crystal	symmetry	case	functional	remark	E_form [eV atom⁻¹]
TiZrGe	#189	-	mBEEF	doubtful: it includes the strain energy of another functional's geometry	-0.79
Bi₂Sb₄STe₈	#8	two-dimensional (2D) nanosheet, number of layers: 1	r2SCAN+rVV10	-	-0.13
Mo₄NbTi	#65	-	SG4	doubtful: it includes the strain energy of another functional's geometry	-0.14
Hf4Zr2AlAs2	Amm2	-	r2SCAN meta-GGA	-	-0.71
La2Ti2SiO9	C2/m	-	r2SCAN meta-GGA	doubtful: it includes the strain energy of another functional's geometry	-3.49
Cs2AgCuBr6	I4/mmm	-	GGA-PBEsol	-	-1.07
TeP₂O₆F₂	#147	-	DFT-LDA	doubtful: it includes the strain energy of another functional's geometry	-2.20
RbYIn2I6	R3	-	MS-PBEl	-	-1.11